Simulation summary

Ba2Sr2Pt3 (C2/m) was studied in DFT-r2SCAN, where its wavelength (dip in reflectance) equals 610 nm and its reflectance (dip in reflectance) equals 32 %.
RbPbI2F (P4/mmm) was studied in r2SCAN+rVV10, where its distance to the next valence band equals 1.52 eV.
Within DFT-r2SCAN, CsNp(PO4)2 (P-3) is found to have a mean electron effective mass of 21.00 m_e.
Rh2GaP (P21/c) was studied in DFT-r2SCAN, where its colour CIELAB (L*) equals 75, its colour CIELAB (a*) equals 0.00, its colour CIELAB (b*) equals 1 and its colour CIELAB (C*) equals 1.
α-NaOH was studied in r2SCAN+SOC, where its valence spin splitting equals 0.00 meV, its valence spin splitting coefficient α equals 0.00 eV Å, its conduction spin splitting equals 0.00 meV and its conduction spin splitting coefficient α equals 0.00 eV Å.
MoNiB2 (P2_1/m) was studied in DFT-r2SCAN, where its states at the Fermi level per eV per atom of its element (Mo 4d) equals 0.60, its states at the Fermi level per eV per atom of its element (Ni 3d) equals 0.25 and its states at the Fermi level per eV per atom of its element (B 2p) equals 0.057.
Within DFT-r2SCAN, NaTaO3 (Cmcm) is found to have a nearest neighbours (Ta–O) of 1.98 Å and a nearest neighbours (Na–O) of 2.38 Å.
Within r2SCAN+rVV10, Cs3KCu2P2 (Pm) is found to have a distance to the next valence band of 0.59 eV.
Sr2CoScO6 (C2/m) was studied in r2SCAN+U, where its formation energy equals -2.56 eV/atom.
Within DFT-r2SCAN, Zr5Cu4Zn (P4/mmm) is found to have a net magnetic moment of 0.29 μB/atom.
Ba3SiO (Pnma) was studied in r2SCAN+rVV10, where its mean Bader basin volume (Ba) equals 28.9 Å³, its mean Bader basin volume (Si) equals 49.1 Å³ and its mean Bader basin volume (O) equals 16.2 Å³.
La4Ni3Si (Pmm2) was studied in DFT-r2SCAN, where its field gradient Vzz (Si) equals 0.62 ×10²¹ V/m² and its field gradient's asymmetry (Si) equals 0.35.
VSbS3 (Pnma) was studied in DFT-HSE06, where its theoretical band gap equals 1.28 eV.
Sc6AgZn5 (Cmmm) was studied in DFT-r2SCAN, where its field gradient Vzz (Ag) equals -0.40 ×10²¹ V/m² and its field gradient's asymmetry (Ag) equals 0.74.
Within r2SCAN+rVV10, NiVTe (P-3m1) is found to have an elastic constant (C11) of 141 GPa, an elastic constant (C12) of 58.1 GPa, an elastic constant (C13) of 18.6 GPa, an elastic constant (C33) of 47.8 GPa, an elastic constant (C44) of 14.7 GPa and an elastic constant (C14) of 8.1 GPa.
The 119Sn Mössbauer spectrum of La3Al2Sn4 (C2/m) was studied in DFT-r2SCAN, where its mean isomer shift against CaSnO3 or SnO2 equals 1.93 mm/s.
Zr2Pt3Au3 (R32) was studied in DFT-r2SCAN, where its states at Fermi level with spin-orbit coupling equals 0.40 per eV per atom.
Within DFT-r2SCAN, Ca4Ru2O9 (P21/c) is found to have a Curie Weiss temperature of -331 K, a magnon bandwidth of 37 meV and a fastest magnon speed of 18 km/s.
Fr2MnSe2 (Ibam) was studied in r2SCAN+rVV10, where its mean electron effective mass equals 0.27 m_e.
Within DFT-r2SCAN, ThAl2 (P6/mmm) is found to have an absorption of a small sphere in water (400 to 700 nm) of 12 μm²/μm³ and an absorption of a small sphere in water (700 to 1350 nm) of 3.9 μm²/μm³.
Within r2SCAN+rVV10, Tl2ReBr6 (Fm-3m) is found to have a mean Bader basin volume (Tl) of 31.1 Å³, a mean Bader basin volume (Re) of 14.6 Å³ and a mean Bader basin volume (Br) of 31.9 Å³.
Within DFT-r2SCAN, CoRhPt (C2/m) is found to have a plasma frequency of 6.24 eV, a rms Fermi velocity of 5.27 ×10⁵ m/s, a resistivity times mean free path of 7.91 ×10⁻¹⁶ Ω m², a lowest plasma frequency of 5.26 eV, a highest plasma frequency of 7.08 eV and a resistivity times mean free path along best axis of 5.80 ×10⁻¹⁶ Ω m².
Within DFT-r2SCAN, YTaIr2Al (I-4m2) is found to have a resistivity times mean free path along worst axis of 18.7 ×10⁻¹⁶ Ω m².
Within DFT-r2SCAN, B (Pnnm) is found to have an electrons per atom (filled shells, B 2p) of 2.3 and a band centre from the valence band top (filled shells, B 2p) of -5.43 eV.